First-principles data

Formula; Space group; Case; Method; Remark; Result; lab value
Sn₄TiS₅Se₅; P3m1; -; HSE06+D3(BJ); -; "calculated max. energy gap near EF 0.839 eV; calculated gap between the highest occupied and lowest unoccupied levels 0.839 eV"; -
NbHfAlO₆; P4₂nm; -; HSE06 hybrid DFT; -; "calculated max. energy gap near EF 4.063 eV; calculated gap between the highest occupied and lowest unoccupied levels 4.063 eV"; -
Cu2ZnSnSe4; I-42m; Mn substituting for Cu, 1 in 8; HSE06 hybrid DFT; doubtful: the moment doesn't fit the electron count, so bands are partly filled on this k-mesh; "calculated max. energy gap near EF 0.400 eV; calculated gap between the highest occupied and lowest unoccupied levels 0.000 eV; total spin magnetic moment of the cell 4.751 μB; maximum site-projected spin moment 4.409 μB"; undoped Cu2ZnSnSe4 (tetragonal, I-4): band gap 1.0 eV
GaSBr; Pmn21; Al substituting for Ga, 1 in 8; r2SCAN meta-GGA; -; "calculated max. energy gap near EF 2.746 eV; calculated gap between the highest occupied and lowest unoccupied levels 2.746 eV"; -